DFT results

(11-20)-oriented Co$_2$NiGe$_2$ surface in No. 187, 3.9-Å-thick slab
functional: DFT-PBEsol
remark: not the ground state
surface energy σ: 1.53 J/m2

(100)-oriented CaSrTe$_4$ surface in No. 125, 10.3-Å-thick slab
functional: DFT (r2SCAN)
surface energy σ: 0.43 J/m2

(100)-oriented AgLi$_2$AsS$_4$ surface in No. 121, 11.1-Å-thick slab
functional: hybrid DFT (HSE06)
surface energy σ: 0.44 J/m2

TiVMo2N4 in P-6m2, (11-20) surface, 4.2 Å film
functional: DFT (r2SCAN)
surface energy σ: 2.81 J/m2

BaAu2SnSb in I-4m2, (100) surface, 7.1 Å film
functional: hybrid DFT (HSE06)
remark: doubtful: it includes the strain energy of another functional's geometry
surface energy σ: 0.62 J/m2

(110)-oriented Zn$_3$Cu$_2$Ag surface in No. 123, 4.0-Å-thick slab
functional: DFT-PBEsol
surface energy σ: 1.29 J/m2

Al4PAsSb2 in P3m1, (11-20) surface, 6.2 Å film
functional: hybrid DFT (HSE06)
surface energy σ: 0.61 J/m2

(11-20)-oriented PbGaIO$_6$ surface in No. 149, 5.2-Å-thick slab
functional: DFT-PBEsol
surface energy σ: 0.83 J/m2